{"formula": "CaRhBe", "sg": "P4/nmm", "xc": "vdW-DF3-opt2", "density [g/cm³]": 4.60, "energy above competing phases [meV/atom]": 23, "states at Fermi level [per eV per atom]": 0.33}
{"formula": "CoSO4", "sg": "Cmcm", "xc": "r2SCAN+U", "density [g/cm³]": 3.84, "energy above competing phases [meV/atom]": -121, "experiment": "density = 3.86 g/cm³ (α, 298 K, crystallographic)"}
{"formula": "Tl2Mg4La", "sg": "P4_2/mnm", "xc": "DFT (r2SCAN)", "density [g/cm³]": 6.01, "energy above competing phases [meV/atom]": 7, "cohesive energy [eV/atom]": 2.38, "states at Fermi level [per eV per atom]": 0.52}
{"formula": "TaMgN2", "sg": "I4_1/amd", "xc": "DFT (r2SCAN)", "density [g/cm³]": 9.53, "energy above competing phases [meV/atom]": 72, "cohesive energy [eV/atom]": 6.10, "states at Fermi level [per eV per atom]": 0.20}
{"formula": "Pb2CdSb2", "sg": "R-3m", "xc": "r2SCAN+rVV10", "density [g/cm³]": 8.63, "cohesive energy [eV/atom]": 2.53, "states at Fermi level [per eV per atom]": 0.53}
{"formula": "Sc2RhIn", "sg": "Fm-3m", "xc": "r2SCAN+rVV10", "density [g/cm³]": 6.67, "energy above competing phases [meV/atom]": 134, "cohesive energy [eV/atom]": 4.91, "states at Fermi level [per eV per atom]": 0.55}
{"formula": "SnZnAg2Te3Se", "sg": "Cm", "xc": "r2SCAN+rVV10", "density [g/cm³]": 5.95, "energy above competing phases [meV/atom]": 74, "cohesive energy [eV/atom]": 2.97}
{"formula": "CuY3SiSe7", "sg": "P6_3", "xc": "DFT (r2SCAN)", "density [g/cm³]": 5.45, "energy above competing phases [meV/atom]": -3, "cohesive energy [eV/atom]": 4.76, "experiment": "density = 5.565 g/cm³ (hexagonal, calculated from X-ray cell)"}
{"formula": "NiP2O6", "sg": "C2/c", "xc": "r2SCAN+U", "density [g/cm³]": 3.46, "energy above competing phases [meV/atom]": -40}
{"formula": "Li2Sn2Se3", "sg": "C2/m", "xc": "DFT (r2SCAN)", "density [g/cm³]": 4.68, "energy above competing phases [meV/atom]": 47, "cohesive energy [eV/atom]": 3.29}
{"formula": "CoFe3", "sg": "P4/mmm", "xc": "DFT (r2SCAN)", "density [g/cm³]": 8.23, "energy above competing phases [meV/atom]": 4, "cohesive energy [eV/atom]": 4.80, "states at Fermi level [per eV per atom]": 0.31}
{"formula": "CdAg2SiS4", "sg": "I-42m", "xc": "r2SCAN+rVV10", "density [g/cm³]": 4.58, "energy above competing phases [meV/atom]": 15, "cohesive energy [eV/atom]": 3.65}
{"formula": "Rh4Mg3B2", "sg": "P2/m", "xc": "DFT (r2SCAN)", "density [g/cm³]": 7.19, "energy above competing phases [meV/atom]": 23, "cohesive energy [eV/atom]": 4.93, "states at Fermi level [per eV per atom]": 0.30}
{"formula": "NaInTe2", "sg": "I4/mcm", "xc": "DFT (r2SCAN)", "density [g/cm³]": 5.13, "energy above competing phases [meV/atom]": 7, "cohesive energy [eV/atom]": 2.75}
{"formula": "AlBa2", "sg": "C2/m", "xc": "r2SCAN+rVV10", "density [g/cm³]": 3.56, "energy above competing phases [meV/atom]": 41, "cohesive energy [eV/atom]": 2.87, "states at Fermi level [per eV per atom]": 0.916}
{"formula": "SnBeP2", "sg": "I-42d", "xc": "DFT (r2SCAN)", "density [g/cm³]": 3.96, "energy above competing phases [meV/atom]": 4, "cohesive energy [eV/atom]": 3.75}
{"formula": "In8PtCa2", "sg": "P4/mmm", "xc": "DFT (r2SCAN)", "density [g/cm³]": 7.39, "energy above competing phases [meV/atom]": 19, "cohesive energy [eV/atom]": 3.11, "states at Fermi level [per eV per atom]": 0.35}
{"formula": "Ca4LaTe5", "sg": "I4/mmm", "xc": "r2SCAN+rVV10", "density [g/cm³]": 4.81, "energy above competing phases [meV/atom]": 18, "cohesive energy [eV/atom]": 4.45, "states at Fermi level [per eV per atom]": 0.19}
{"formula": "beta-AuSe", "xc": "rev-vdW-DF2", "density [g/cm³]": 9.80, "energy above competing phases [meV/atom]": -29, "states at Fermi level [per eV per atom]": 0.12}
{"formula": "Al9Ir3Pr2", "sg": "Cmcm", "xc": "DFT (r2SCAN)", "density [g/cm³]": 7.59, "energy above competing phases [meV/atom]": -114, "states at Fermi level [per eV per atom]": 0.33}
{"formula": "YLa3Se6", "sg": "R-3", "xc": "r2SCAN+rVV10", "density [g/cm³]": 5.03, "energy above competing phases [meV/atom]": 79, "cohesive energy [eV/atom]": 5.57}
{"formula": "Al4CdSb4S", "sg": "R3m", "xc": "r2SCAN+rVV10", "density [g/cm³]": 4.33, "energy above competing phases [meV/atom]": 16, "cohesive energy [eV/atom]": 3.42}
{"formula": "AlZr4N2", "sg": "Cmcm", "xc": "DFT (r2SCAN)", "density [g/cm³]": 6.29, "energy above competing phases [meV/atom]": 52, "cohesive energy [eV/atom]": 6.41, "states at Fermi level [per eV per atom]": 0.37}
{"formula": "NbLiRb2Se4", "sg": "Fddd", "xc": "r2SCAN+rVV10", "density [g/cm³]": 3.85, "energy above competing phases [meV/atom]": -4, "cohesive energy [eV/atom]": 3.90}
{"formula": "WTaAgO6", "sg": "R3", "xc": "r2SCAN+rVV10", "density [g/cm³]": 8.24, "energy above competing phases [meV/atom]": 28, "cohesive energy [eV/atom]": 6.36}
{"formula": "PbBaGeO5", "sg": "C2/c", "xc": "DFT (r2SCAN)", "density [g/cm³]": 6.72, "energy above competing phases [meV/atom]": 4, "cohesive energy [eV/atom]": 4.79}
{"formula": "ZnNiDy", "sg": "P-62m", "xc": "DFT (r2SCAN)", "density [g/cm³]": 9.14, "energy above competing phases [meV/atom]": 1, "states at Fermi level [per eV per atom]": 0.70}
{"formula": "defect chalcopyrite In2HgSe4", "xc": "r2SCAN+rVV10", "density [g/cm³]": 6.20, "energy above competing phases [meV/atom]": -22, "cohesive energy [eV/atom]": 2.98, "experiment": "density = 6.3 g/cm³ (defect chalcopyrite)"}
{"formula": "Hg2Tb", "sg": "P6/mmm", "xc": "r2SCAN+D4", "density [g/cm³]": 13.19, "energy above competing phases [meV/atom]": 9, "states at Fermi level [per eV per atom]": 0.52}
{"formula": "Ga2ZnGeN4", "sg": "Pmn2_1", "xc": "DFT (r2SCAN)", "density [g/cm³]": 6.07, "energy above competing phases [meV/atom]": -1, "cohesive energy [eV/atom]": 4.24}
{"formula": "Al5AgS8", "sg": "F-43m", "xc": "r2SCAN+rVV10", "density [g/cm³]": 3.23, "energy above competing phases [meV/atom]": 20, "cohesive energy [eV/atom]": 4.46, "experiment": "Ag0.5Al2.5S4 (alloy, spinel, Fd-3m): density = 3.26 g/cm³ (X-ray density)"}
{"formula": "ZrSBr", "sg": "Pmmn", "xc": "rev-vdW-DF2", "density [g/cm³]": 4.68, "energy above competing phases [meV/atom]": -2, "states at Fermi level [per eV per atom]": 0.38}